First-principles data

[DD-PBE0 on HSE06 geometries] sapphire (Al₂O₃), Cr_Al, charge -2, spin 5/2, about C3 symmetry, nucleus: Al with 6 O at 1.78 to 2.02 Å, 3.01 Å from the atom with the most spin, mean of 3 alike: ²⁷Al quadrupolar coupling constant = -6.19 MHz, local spin population from Voronoi analysis = 0.008 electrons
[HSE06] wurtzite AlN, Mn_Al, charge 0, spin 2, about C3v symmetry, nucleus: Al with 4 N at 1.88 to 1.91 Å, 3.09 Å from the atom with the most spin, mean of 3 alike: ²⁷Al quadrupolar coupling constant = -2.59 MHz, η_Q = 0.88, local spin population from Voronoi analysis = 0.007 electrons, s-projected spin magnetization within the atom's PAW sphere = 0.002 electrons, p-projected spin magnetization within the atom's PAW sphere = 0.004 electrons, d-orbital spin population in the atom's PAW sphere = 0.001 electrons